Computed values

At the PET-OMat-S (machine-learned potential) level, Ta4OsFe3 (P4/mmm) shows an elastic constant C44 of 79.75 GPa, a Poisson's ratio (Hill average) of 0.356, a longitudinal speed of sound in a polycrystal of 4.627 km/s, a transverse speed of sound in a polycrystal of 2.190 km/s and an elastic Debye temperature of 297.5 K.